DFT results

formula, system, theory, remark, result
"AlMe3 adsorbed on hydroxylated α-Al2O3(1-102), with 4.1 terminal OH and 4.1 bridging OH per nm²", associative (non-dissociative) adsorption at 0.82 nm⁻², r2SCAN+rVV10, "not checked against measurements; counts from the monomer, though the vapour can be largely dimers; at best metastable, as a reacted form is lower in r2SCAN+rVV10", Ead (negative values indicate attraction to the surface) -1.87 eV
"Mo(NMe2)4 adsorbed on bare θ-TaN(0001), ending in Ta", associative (non-dissociative) adsorption at 1.12 nm⁻², rev-vdW-DF2, "the same calculation in r2SCAN+rVV10 missed its lab check; partly dissociated, with a bond stretched by over 18%; the surface is metastable, as it has a lower form; at best metastable, as a reacted form is lower in r2SCAN+rVV10", Ead (negative values indicate attraction to the surface) -4.21 eV
"N,N'-dimethylacetamidine adsorbed on α-cristobalite SiO2(101) with 4.9 single silanols per nm²", associative (non-dissociative) adsorption at 0.61 nm⁻², r2SCAN+rVV10, "this method missed its lab check; at best metastable, as a reacted form is lower in r2SCAN+rVV10", Ead (negative values indicate attraction to the surface) -1.26 eV
atomic F on the unpassivated (-111) facet of m-HfO2, surface coverage 0.76 /nm², rev-vdW-DF2//r2SCAN+rVV10, not checked against measurements, Ead (negative values indicate attraction to the surface) -3.19 eV; adsorption energy referenced to half a gas-phase F2 molecule -2.01 eV